DFT results

Fe(OH)Br (space group No. 12) / r2SCAN+U+rVV10 / E_f: -1.14 eV atom⁻¹
BaZnO2 (space group No. 63), (100) slab, BaZnO2-terminated, with BaZnO2 beneath / r²SCAN / shift of the outer Ba atoms toward the vacuum, relative to the slab midplane: -0.05 angstrom / shift of the outer O atoms toward the vacuum, relative to the slab midplane: -0.10 angstrom / shift of the outer Zn atoms toward the vacuum, relative to the slab midplane: -0.44 angstrom
Sc5NiZn4 (space group No. 123), (105) slab, Sc5NiZn4-terminated, with Sc5NiZn4 beneath / r²SCAN / shift of the outer Zn atoms toward the vacuum, relative to the slab midplane: -0.04 angstrom / shift of the outer Ni atoms toward the vacuum, relative to the slab midplane: -0.40 angstrom
FePdTeO6 (space group No. 102), (100) slab, O-terminated, with 2 O beneath, from the bulk band edges / HSE / ionisation energy: 7.76 eV
ordered Ba0.5Ca0.5AgSb (space group No. 164), (0001) slab, terminated by half a layer of Ba, with Sb beneath / r2SCAN+rVV10 / surface formation energy: 0.89 J m⁻²
Ba2Si5N8 (space group Pmn21), interstitial N, in the growth that favours it most / r2SCAN with HSE06 band edges / defect formation enthalpy with the Fermi energy at midgap: 4.21 eV
LaAs2 (space group No. 14), (102) slab, LaAs2-terminated, with LaAs2 beneath / r2SCAN+rVV10 / work function: 3.30 eV
CaNiGa2 (space group No. 63), (010) slab, Ca-terminated, with 2 Ga beneath / r²SCAN / shift of the outer Ca atoms toward the vacuum, relative to the slab midplane: -0.22 angstrom
LiMnI4 (space group No. 10) / r2SCAN+U+rVV10 / exfoliation energy per unit area: 14.0 meV Å⁻² / E_exf: 68 meV atom⁻¹ / monolayer density of states at the Fermi level: 0.43 per eV per atom / monolayer work function: 6.40 eV / single-layer total magnetization: 4 μB per formula unit
NiMn2O8 (space group No. 147) / HSE / computed monolayer bandgap Eg: 2.40 eV
Y2FeGaC (space group No. 123), (110) slab, terminated by half a layer of Y, with FeGaC beneath / r²SCAN / direction-averaged surface stress (tensile positive): 0.7 N/m
monoclinic HfO2 (space group No. 14), W–C complex (WHf–CO) / HSE (remark: C_O–W_Hf(+5) has rearranged away from the named sites; C_O–W_Hf can rearrange into a lower defect) / metastable charge-state transition level (6+/5+) referenced to the VBM: 1.28 eV / metastable charge-state transition level (6+/5+) under the CBM: 4.40 eV
BaSr4Au2O8 (space group No. 139), Ba-site vacancy (VBa), at the chemical potential limit most favorable to the defect / r2SCAN with HSE06 band edges (remark: further charges may be stable) / defect formation enthalpy with the Fermi energy at midgap: 1.11 eV
BiRuSe (space group No. 14), Br-for-Se substitution (BrSe), at the chemical potential limit most favorable to the defect / r2SCAN with HSE06 band edges (remark: further charges may be stable) / formation energy at the VBM for charge state +1: 0.87 eV / formation energy at the VBM for charge state 0: 1.81 eV
β-Ga2O3 (space group No. 12), O–H complex (O(i)–H(i)) / HSE (remark: the host may rearrange around H_i–O_i(0)) / binding energy for neutral defects (energy cost of separating the pair): 1.39 eV
FeTaTe3 (space group No. 11), (20-1) slab, Te-terminated, with Ta, Te and Fe beneath / r2SCAN+rVV10 / surface formation energy: 0.36 J m⁻²
monoclinic ZrO2 (space group No. 14), Ta–N complex (TaZr–NO) / r²SCAN (remark: N_O–Ta_Zr(+8) may not be converged; N_O–Ta_Zr(+6) may not be converged) / charge-state transition level (8+/6+) referenced to the VBM: -0.63 eV
MgO (space group Fm-3m), Na on Mg's site next to Na on Mg's site / PBE0 / binding energy for (Na(Mg)–Na(Mg))⁰ from Na(Mg)⁰ + Na(Mg)⁰ (energy cost of separating the pair): 0.60 eV / binding energy for (Na(Mg)–Na(Mg))⁻ from Na(Mg)⁻ + Na(Mg)⁰ (energy cost of separating the pair): 0.32 eV / binding energy for (Na(Mg)–Na(Mg))²⁻ from Na(Mg)⁻ + Na(Mg)⁻ (energy cost of separating the pair): -0.41 eV
BaMnS2 (space group Cmcm), (130) surface, ending in Mn over BaS / r2SCAN+rVV10 / shift of the outer Mn atoms toward the vacuum, relative to the slab midplane: -0.52 angstrom
CrF4 (space group No. 15), (310) slab, F-terminated, with half a layer of F, F, half a layer of F, F, F, Cr2F, 2 F, half a layer of F, F, 2 Cr, 3 F, half a layer of F and F beneath / r2SCAN+U+rVV10 / μ_loc (topmost Cr atoms): 1.55 μ_B
Sr2MnTeO6 (space group I4/m), (101) surface, ending in half a plane of Mn over O / r2SCAN+U / lowest empty surface level below the bottom of the conduction band: 0.55 eV / direction-averaged surface stress (tensile positive): -0.5 N/m
La2MoO6 (space group No. 142), interstitial La (La(i)), at the chemical potential limit most favorable to the defect / r2SCAN with HSE06 band edges / formation energy at the VBM for charge state +3: -4.14 eV / formation energy at the VBM for charge state +2: -1.61 eV / formation energy at the VBM for charge state +1: 1.16 eV / formation energy at the VBM for charge state 0: 4.21 eV
C22H8F8 (space group No. 2), O-for-F substitution (OF), Wyck. 2i, x/a = 0.24, y/b = 0.8, z/c = 0.23 / DD-RSH-CAM / charge-state transition level (0/−) referenced to the VBM: 2.63 eV / charge-state transition level (0/−) under the CBM: 2.25 eV
Ag2AlBSe4 (space group No. 82), excess electron self-trapped as a small polaron / r²SCAN (remark: no self-trapped carrier was found) / trapping energy: 0.00 eV
Cs3AsSe4 (space group No. 62), (001) slab, Cs-terminated, with Se, 2 Se, As and 2 Cs beneath, from the bulk band edges / HSE / conduction band minimum below the vacuum level: 3.23 eV
bixbyite In2O3, W–Al complex (WIn–AlIn) / r²SCAN / binding energy for (Al(In)–W(In))³⁺ from Al(In)⁰ + W(In)³⁺ (energy cost of separating the pair): 0.16 eV
Tl3PS4 (space group No. 62), (011) slab, S-terminated, with S beneath, from the bulk band edges / r2SCAN+rVV10 / conduction band minimum below the vacuum level: 3.40 eV
Ge-I, Sb–P complex (SbGe–PGe) / HSE / total magnetization for charge state q = +2: 0 μ_B / total magnetization for charge state q = 0: 0 μ_B
Ruddlesden-Popper Sr3Mn2O7 / r2SCAN+U / atomic volume: 12.1 A^3/atom
Mg3IrO6 (space group No. 148) / r²SCAN / minimum Ir–O interatomic distance: 1.92 angstrom / minimum Mg–O interatomic distance: 2.02 angstrom
body-centered cubic Ag3PO4, (100) slab, terminated by half a layer of Ag, with 2 O beneath, from the bulk band edges / HSE / conduction band minimum below the vacuum level: 4.92 eV
ordered Mg0.25Hg0.25Zn0.5S (space group No. 121), N-for-S substitution (NS), at the chemical potential limit most favorable to the defect / r2SCAN with HSE06 band edges (remark: further charges may be stable) / formation energy at the VBM for charge state +3: 2.94 eV / formation energy at the VBM for charge state +2: 3.46 eV / formation energy at the VBM for charge state +1: 3.63 eV / formation energy at the VBM for charge state -1: 4.80 eV